First-principles data

CuAu-ordered InAlAs2 [P-4m2] was studied in r2SCAN+rVV10, where its absolute value of eQV_zz/h at the aluminum nucleus equals 2.32 MHz, its highest NQR transition frequency for Al equals 0.697 MHz, its electric field gradient Vzz at As equals -2.55 ×10²¹ V/m², its η of the EFG at As equals 0.50, its absolute value of eQV_zz/h at the arsenic nucleus equals 19.2 MHz and its highest NQR transition frequency for As equals 9.97 MHz.